DFT results

MACE-MPA-0 (machine-learned potential) predicts that orthorhombic Pb2HgTe3 (Immm) has a formation enthalpy of -0.3 eV per atom. r²SCAN-L gives tetragonal Ni3AlSi2 (P4/mmm) (at a pressure of 2.5 GPa) an electronic density of states near the Fermi level (within about 0.2 eV) of 0.258 states/eV per atom. rev-vdW-DF2 predicts that monoclinic InCoI3 (C2/m) has a largest atomic spin magnetic moment of 2.212 μB. HSE06 gives monoclinic ordered K0.5Rb2.5AgBr2 (C2/m) a mean atomic volume of 44 Å3/atom. WC+SOC predicts that hexagonal WNi3 (P63/mmc) has an electronic density of states near the Fermi level (within about 0.2 eV) of 0.900 states/eV per atom. r2SCAN gives orthorhombic TaMn4PtC2 (Immm) a net spin moment of 0.7 μB per atom. HSE06 gives monoclinic K2Li4Ac2BiSb3 (Cm) a density of 5.097 g/cm3, a mean NN distance of 3.028 Å, a unit-cell parameter a of 20.12 Å, a unit-cell edge length b of 4.830 Å, a unit-cell edge length c of 8.361 Å and an angle β between the conventional lattice vectors a and c of 114.5 deg. mTASK predicts that tetragonal BeCdSi2As4 (I-4) has a harmonic mean of the directional hole effective masses of 0.251 mₑ. PBEsol predicts that monoclinic Mo7Ni3 (C2/m) has an electronic density of states near the Fermi level (within about 0.2 eV) of 0.787 states/eV per atom. r²SCAN+D3(BJ) gives monoclinic As7PS12 (Pm) a mean atomic volume of 22 Å3/atom. SCAN predicts that rhombohedral HgGa4P4Te (R3m) has an electronic density of states near the Fermi level (within about 0.2 eV) of 0.059 states/eV per atom. PBEsol gives Cu6GaSb (Pmm2) a bulk modulus B of 134 GPa.